[DFT-r2SCAN] reduced-density amorphous InGaZnO4 (ρ = 5.53 g cm⁻³), In atom (bonded to 4 O and 1 H; to 5 O without the defect; 1.86 Å from the defect) at interstitial H (charge -1; as H on metal; nearest metals Zn at 1.7 Å, In at 1.9 Å, Zn at 3.0 Å, Ga at 3.3 Å and Ga at 3.5 Å) (remark: such values missed their lab check, which had only other elements; a learned potential made the glass; usually not the lowest form at this charge): ¹¹⁵In nuclear quadrupole coupling constant (C_Q) = 146 MHz, ηQ = 0.42
[rev-vdW-DF2//r²SCAN+rVV10] amorphous Ta2O5 with 4.7 OH/nm², reaction O-H* + Hf(NMe2)4 → O-Hf(NMe2)3* + HNMe2 (Hf(NMe2)4 = tetrakis(dimethylamido)hafnium) at a full inhibitor layer of acetylacetone (enol) (bound by Hacac + OH* → C5H7O2* + H2O; 3.1 per nm²), supercell area of 1.27 nm² (remark: not checked against measurements; one patch of a glass that a learned potential made; the slab has a lower form): energy of the adsorbed products relative to the separated reactants = -1.00 eV
[r²SCAN ΔSCF on r²SCAN+rVV10 geometries] pristine RuAl(110), F atom (bonded to W) of intact adsorbed WF6, surface concentration Γ = 1.00 nm⁻² (remark: its lab check passed, but had no case like this; partly dissociated, with a bond stretched by over 18%; at best metastable, as a reacted form is lower): F 1s core-level binding energy relative to EF (calibrated against one experimental peak) = 683.56 eV
[r²SCAN+rVV10] a 3-atom Rh cluster on Si(100)-(2×1), with one H on each dimer atom, lowest form found, including any reaction with the surface (remark: an atom lies within the surface; it reacts with the surface, and a lower structure may well be missing): smallest Rh-Rh separation within the cluster = 2.86 Å, distance to the nearest surface H atom = 2.18 Å, cluster net spin magnetic moment from Hirshfeld analysis = 0.4 μ_B, binding energy of the cluster to the surface, relative to the free cluster in the same frozen geometry (positive if bound) = 12.97 eV
[HSE06 (partly with r²SCAN force constants) + T-matrix and Boltzmann transport] rutile SnO2 (P42/mnm, tetragonal), Ti-for-Sn substitution (Ti(Sn)), uncharged defects at 1E20/cm3, mean over crystal directions (remark: the same calculation in r2SCAN missed its lab check): loss of lattice thermal conductivity (LTC) at 300 K = 9.9 %, thermal resistivity increment ΔW (300 K) = 2.3 m K/kW
[BEEF-vdW on rev-vdW-DF2 geometries] bare (0001)-oriented ruthenium surface, ordered monolayer of the phosphonic acid C12H24F3O3P (R-PO(OH)2 → RPO3H* + ½ H2, R = 12,12,12-trifluorododecyl), Γ = 4.54 molecules nm⁻², 2/cell (remark: not checked against measurements): average reaction energy per adsorbate (uncoated surface and gas as reference, negative = favourable) = -2.23 eV, work function of the surface without the monolayer = 5.23 eV
[r²SCAN with HSE06 band edges] zinc blende ZnSe (F-43m, cubic), C interstitial defect (C(i)) (remark: a lower state may be missing; such peaks were too low in GaN): photoluminescence peak energy for radiative recombination of a conduction-band electron with the defect in charge state +1 = 1.00 eV
[HSE06 on r²SCAN+rVV10 geometries] a free-standing (001) film of 8 cation layers cut from polar orthorhombic (Pca21) HfO2, polar axis c, with 1 × (OH⁻ added on the positive face and H⁺ added on the negative face) per 26 Å² cell (remark: not checked against measurements; sensitive to the arrangement of H; the k-mesh can miss a band edge): electron affinity E_vac − EC (bulk EC, surface with positive bound polarization charge) = 1.58 eV, E_vac − E_CBM(bulk) at the negative polar face = 1.17 eV